DFT results

1. SnNiCo2 (P4/mmm): SevenNet-l3i5 (machine-learned potential) (remark: without LO-TO splitting) top zone-centre optical mode 247 cm⁻¹